Calculated properties

When an H on metal at an O vacancy holding one H (charge -1; with two electrons trapped on metals) in amorphous InGaZnO_x (In/Ga/Zn molar ratio 4/2/3) is calculated with HSE06 on r²SCAN geometries (remark: such values missed their lab check, which had only other elements; a learned potential made the glass; most sites may ionize in a larger cell; some sites include a lasting rearrangement of the glass; most sites are probably less stable than at charge +1), the site-averaged ²H quadrupolar coupling magnitude abs(C_Q) over 3 sites bonded to 1 In and 1 Zn is 0.066 MHz.
We ran PBEsol ΔSCF on r²SCAN geometries on Al on the Hf site adjacent to Y on the Hf site in monoclinic HfO2 (charge -2, atom: O with 1 Al at 1.86 Å, 1 Hf at 2.07 Å and 1 Y at 2.24 Å, 1.9 Å from the defect) (remark: such values missed their lab check) and found that its O 1s core-level shift relative to the same site in the perfect crystal is -0.93 eV and its O 1s XPS chemical shift vs. the mean of all oxygen sites in the defect-free crystal is -1.17 eV.
When InSb (F-43m) with Mg on 6.25% of the In sites (9.0×10²⁰ cm⁻³) (periodic array of neutral dopants, at the undoped r2SCAN+rVV10 lattice, no spin-orbit coupling) is calculated with HSE06 on r²SCAN geometries (remark: this method missed its lab check), the computed change in Eg on adding as many holes to the undoped host in jellium is -0.018 eV, the shift of the absorption edge to higher energy in the dopant-free host with the same number of holes in jellium is 0.593 eV, the optical effective mass of the undoped host with the same number of holes in a jellium background is 0.394 mₑ and the unscreened ħω_p (undoped host, same hole concentration in jellium) is 1.78 eV.
We ran r2SCAN on a Ga atom (bonded to 4 O; 2.74 Å from the defect) at interstitial H (charge -1; as a hydroxyl; nearest metals Ga at 2.4 Å, In at 2.6 Å, Ga at 2.7 Å, Ga at 2.9 Å and Ga at 2.9 Å) in amorphous In-Ga-O with In:Ga = 1:5 (remark: not checked against measurements; a learned potential made the glass; metals trap two of the electrons, and in HSE06 such forms are almost never as stable as charge +1; without the cell's charged background, about 0.2 eV higher per unit of positive charge; with the core hole its sign may differ) and found that its Ga 1s binding energy shift without final-state effects, relative to the Ga average in the defect-free film is -0.10 eV and its Ga 1s binding energy shift in the initial-state approximation, relative to the same atom without the defect is 0.05 eV.
When an ordered monolayer of the sulfonic acid C18H38O3S (R-SO3H → RSO3* + H*, R = octadecyl, H* on a surface anion) on bare tetragonal SrTiO3(001), SrO-ended (3-molecule cell, 4.95 molecules/nm²) is calculated with rev-vdW-DF2 (remark: not checked against measurements), the energy of reaction per attached molecule starting from the unfunctionalised substrate and the gas (negative if downhill) is -3.94 eV and the reaction energy per unit area relative to the uncoated surface and gas-phase molecules (negative = favorable) is -19.5 eV/nm².
When an O vacancy near the interface between amorphous Al2O3 and monolayer MoS2, Al2O3 on top (at a depth of 2.1 Å in amorphous Al2O3 from interface 1, 3-fold coordinated by Al) is calculated with HSE06+D3(BJ) (remark: one site in one model; one charge is only metastable; a nearby site is lower; a lower state of another sort isn't counted; includes a wider rearrangement of the stack; not converged with the cell's size; an unsure charge correction; a lower structure may be missing; this method missed its lab check), the (+2/+1) charge transition level above the VBM of monolayer MoS2 is 3.06 eV, the depth of the (+2/+1) trap level below the conduction band edge of monolayer MoS2 is -0.94 eV, the ε(+2/+1) − E_VBM, a-Al2O3 is 3.69 eV, the depth of the (+2/+1) defect level below the conduction band edge of amorphous Al2O3 is 1.75 eV, the (+2/0) charge transition level above the VBM of monolayer MoS2 is 2.36 eV and the depth of the (+2/0) trap level below the conduction band edge of monolayer MoS2 is -0.24 eV.
When gaseous RuClBr3 (name: tribromochlororuthenium) is calculated with G0W0@ωB97X-D3(BJ)//ωB97X-D3(BJ) (remark: not checked against measurements), the binding energy of the occupied level numbered 1 from the HOMO, degenerate sets counted once is 9.4 eV, the binding energy of the occupied level numbered 2 from the HOMO, degenerate sets counted once is 10.8 eV, the binding energy of the occupied level numbered 3 from the HOMO, degenerate sets counted once is 11.1 eV, the binding energy of the occupied level numbered 4 from the HOMO, degenerate sets counted once is 12.0 eV, the binding energy of the occupied level numbered 5 from the HOMO, degenerate sets counted once is 12.2 eV and the binding energy of the occupied level numbered 6 from the HOMO, degenerate sets counted once is 13.0 eV.
When a surface Ta atom (bonded to H and 5 N; 0.6 Å below the adsorbate-free surface's top heavy atom; one of 3 alike) beside reacted SiH3Cl (split into SiH2 (on N and Ta), H (on Ta) and Cl (on Ta)) on bare, distorted (100) surface of cubic TaN (adsorbate coverage of 0.65 per nm²) is calculated with RPBE ΔSCF on r²SCAN+rVV10 geometries (remark: its lab check passed, but had no case like this; the thin slab distorts; the surface is metastable, as it has a lower form; the slab is probably too thin, so it may be 0.4 eV off; its calibration, in a metal, may not carry over; other products may be lower), the Ta 4f7/2 BE (vs. EF, one-point calibration to experiment) is 23.60 eV.